Computed values

BiSbSTe2 (R3m) / PBE+D3(BJ) / unit-cell parameter a: 4.193 angstrom / c-axis length: 29.01 angstrom
ordered W0.25Mo0.75S2 (P-6m2), substitutional O on the S site (O_S) (site 1 of 4), on 1 of 24 sublattice sites / GGA-PBE (remark: doubtful: it includes the strain energy of another functional's geometry) / substitutional energy: -1.3 eV
YAlN2 (R-3m), (11-20) surface plane, film 6.4 angstroms in thickness / LDA / electron affinity (EA): 2.2 eV
ScGaAlInO6 (R3) / LDA / unit-cell parameter a: 5.114 angstrom / c-axis length: 13.60 angstrom
ordered Sn0.5Ge0.5TeSe, 2D sheet / MS2 (remark: doubtful: it includes the strain energy of another functional's geometry) / formation energy: -0.1 eV per atom
Bi2Se2S (P2/m) / LDA (remark: doubtful: it includes the strain energy of another functional's geometry) / energy of mixing ΔE_mix (reference states: Bi2S3 and Bi2Se3, both in space group R-3m): 13.49 meV per atom
SrPd4Pt (Cmmm) / r²SCAN+rVV10 / DOS within ~0.4 eV of EF: 0.747 states/eV per atom
ordered InP0.5As0.5 (P3m1), neutral In on the P site (In_P), 36-atom simulation cell, with respect to the elemental phases / PET-OMat-S+D3(BJ) (machine-learned potential) / formation enthalpy: 2.2 eV
L12 PdCu3 (Pm-3m), (111) surface plane, film 8.6 angstroms in thickness / LDA (remark: doubtful: it includes the strain energy of another functional's geometry) / surface energy γ: 1.9 J/m2
Cd3SSeTe (Cm) / GLLB-SC / electron effective mass m*: 0.11 m0
ordered In0.4Ga0.4Al0.2P (R3m) / SevenNet-l3i5 (machine-learned potential) / incompressibility: 61 GPa
MgFe2SnO6 (R3), substitutional Au on the Mg site (Au_Mg), on 1 of 4 sublattice sites / GGA-PBEsol / total magnetization of the cell: 1 μB / maximum site-projected spin moment: 3.682 μB